First-principles data

When Cs₂NaSbO₄ (I-4, No. 82) (external pressure of 2 GPa) is calculated with HSE, the calculated smallest direct gap is 4.645 eV.

We ran EAM (force field) on Ta₃Mo₅ (P4/mmm, No. 123) and found that its volume is 16 Å³/atom.

When C₅H₅BrClN (Pca2₁, No. 29) (external pressure of 1 GPa) is calculated with PBEsol+D3, the calculated smallest direct gap is 2.575 eV.

When TaMo₁₅ (Pm-3m, No. 221) is calculated with PET-OMAD-S (machine-learned potential), the volume is 15 Å³/atom.